Simulation summary

InGaTe2, Zn_In in a sheet, 1/9 substitution
functional: vdW-DF-cx
remark: doubtful
total magnetic moment per cell: 0.500 μB
highest spin moment of any atom: 0.070 μB

(0001) MnFe3 surface in No. 194, film 5.8 angstroms in thickness
functional: hybrid DFT (HSE06)
remark: doubtful: it includes the strain energy of another functional's geometry
surface formation energy: 1.9 J/m²

(110) fluorite-type radium fluoride surface, film 11.2 angstroms in thickness
functional: TASK
ionization energy: 6.3 eV

(11-20) MgYAu2Zn2 surface in No. 164, film 6.7 angstroms in thickness
functional: hybrid DFT (HSE06)
average DOS within approximately ±0.2 eV of the Fermi level: 0.543 states/eV per atom